1. polar Pca2₁ phase of HfO2 with 6.25 cat.% Ce, uniform cation-plane-crossing switching path through Pbcm (oxygen crosses), (111) film, ε_biax = +2%, one quasirandom Hf30Ce2O64 cell: PBEsol (remark: not checked against measurements) switching barrier 176.5 meV per formula unit, energy of the reversed state relative to the start, with the dopants left in place -6.0 meV per formula unit, spontaneous polarization (half the charge switched along c) 72.6 μC/cm²
2. OH-terminated amorphous HfO2 (6.7 OH nm⁻²), benzotriazole adsorbed, 1.19 nm² surface unit cell, gas-phase pressure of 10 Pa: transition-state theory on optB88-vdW//r2SCAN+rVV10 (remark: not checked against measurements; one patch of a glass that a learned potential made) log10 of the equilibrium fractional coverage by the intact molecule, ignoring reactions (250 °C) -0.2
3. amorphous InGaZnO4 of low density (5.24 g/cm³), In atom (neighbours O at 2.10, 2.14, 2.15 and 2.24 Å; nearest metal Zn at 3.09 Å; 2.32 Å from the defect) with the most spin in its sphere at an O vacancy (charge +1; the missing O was bonded to 1 In, 1 Ga and 1 Zn; nearest metals In at 2.3 Å, Zn at 2.6 Å, Zn at 2.8 Å, Ga at 2.9 Å and In at 3.1 Å): LAK on r2SCAN geometries (remark: not checked against measurements; a learned potential made the glass; it may ionize in a larger cell; the isotropic part lacks core polarization; this form is never the stable one in HSE06) isotropic ¹¹⁵In hyperfine coupling 5233 MHz, principal ¹¹⁵In hyperfine value (smallest in size) 5160 MHz, principal ¹¹⁵In hyperfine value (middle in size) 5169 MHz, principal ¹¹⁵In hyperfine value (largest in size) 5370 MHz
4. the gas-phase ion-pair formation e⁻ + SnMe(OMe)3 → SnMe(OMe)2⁻ + OCH3⁺ (rearranged) + e⁻: ωB97M-V//ωB97X-D3(BJ) (remark: not checked against measurements) thermochemical threshold energy at 0 K 7.98 eV
5. uncovered (0001) face of ruthenium, N atom (in C4H12N2Si; bonded to 2 C and Si) of reacted SiH2(NMe2)2 (split into C4H13N2Si (on Ru) and H (on Ru)), areal coverage of 0.99 per square nanometer: PBEsol ΔSCF on r2SCAN+rVV10 geometries (remark: its lab check passed, but had no case like this; other products may be lower) core-level N 1s binding energy (from the Fermi level, calibrated to one measured line) 398.28 eV
6. Re on Mo's site beside O on S's site in free-standing monolayer 2H-MoS2: rev-vdW-DF2 (remark: a lower bound, as the guest's own compounds aren't counted; not checked against measurements) formation energy when neutral (Mo-rich, with Re from hcp Re and O from O2 gas) -0.67 eV, formation energy when neutral (S-rich, with Re from hcp Re and O from O2 gas) -2.00 eV
7. OH-terminated amorphous SiO2 (4.1 OH nm⁻²), (2,4-dimethylpentadienyl)(ethylcyclopentadienyl)ruthenium adsorbed on a full inhibitor layer of acetic acid (bound by AcOH + OH* → C2H3O2* + H2O; 3.4 per nm²), 1.45 nm² surface unit cell, gas-phase pressure of 10 Pa: transition-state theory on HSE06-D3(BJ)//r2SCAN+rVV10 (remark: not checked against measurements; crowded by its periodic images; one patch of a glass that a learned potential made; the slab has a lower form; with estimated vibrations) log10 of the equilibrium fractional coverage by the intact molecule, ignoring reactions (250 °C) -8.2
8. clean Si(001)-2×1, strained by +3.0% in its plane, reaction SiH3CH3(g) → SiH2CH3* + H* (dissociative adsorption) at the two atoms of one dimer (bare Si and bare Si), 2.51 nm² cell: transition-state theory on rev-vdW-DF2//r2SCAN+rVV10 (remark: r2SCAN+rVV10 missed its lab check on barriers) log10 of the rate of crossing the barrier in s⁻¹ (from the gas at 1 Torr, per free site, 400 °C) 3.2, log10 of the rate of crossing the barrier in s⁻¹ (from the gas at 1 Torr, per free site, 600 °C) 2.9, log10 of the rate of crossing the barrier in s⁻¹ (from the gas at 1 Torr, per free site, 800 °C) 2.8, log10 of the rate of crossing the barrier in s⁻¹ (from the gas at 1 Torr, per free site, 1000 °C) 2.8, log10 of the rate constant of crossing the barrier in s⁻¹ (from the adsorbed state, 400 °C) 10.1, log10 of the rate constant of crossing the barrier in s⁻¹ (from the adsorbed state, 600 °C) 10.6